Computed values

Calculations on strontium orthoplumbate (space group Cmce) with PBEsol yield a highest zone-centre vibration of the computed cell of 620.3 cm⁻¹.

With PBEsol, we obtain for WPd<sub>3</sub> (space group Pm-3m) a highest zone-centre vibration of the computed cell of 207.4 cm⁻¹, a Poisson's ratio (Hill average) of 0.372, a longitudinal speed of sound in a polycrystal of 4.905 km/s, a transverse speed of sound in a polycrystal of 2.216 km/s and an elastic Debye temperature of 303.9 K.

Calculations on Rh<sub>2</sub>CuNiAl<sub>2</sub> (space group Cmcm) with PET-OMat-S (machine-learned potential) yield a highest zone-centre vibration of the computed cell of 400.6 cm⁻¹ and an energy relative to the Fmm2 order of -9.525 meV/atom.

Calculations on LiMoPO (space group Pmma) with PET-OMat-S (machine-learned potential) yield a highest zone-centre vibration of the computed cell of 581.4 cm⁻¹.

Calculations on Nb<sub>2</sub>IrCo (space group R-3m) with r2SCAN yield a highest zone-centre vibration of the computed cell of 218.0 cm⁻¹ and a largest spin moment on one atom of 1.719 μB.

Calculations on SnSiO<sub>4</sub> (space group P321) with MACE-MPA-0+D3(BJ) (machine-learned potential) yield a highest zone-centre vibration of the computed cell of 1188 cm⁻¹ and an energy relative to the P63 order of -2.319 meV/atom.

With PET-OMat-S (machine-learned potential), we obtain for Cu<sub>2</sub>ZnZrSe<sub>4</sub> (space group Ama2) a highest zone-centre vibration of the computed cell of 241.3 cm⁻¹ and an energy relative to the I-42m order of -1.432 meV/atom.

Calculations on SrPdFeBi<sub>2</sub> (space group F222) with PET-OMat-S (machine-learned potential) yield a highest zone-centre vibration of the computed cell of 165.9 cm⁻¹.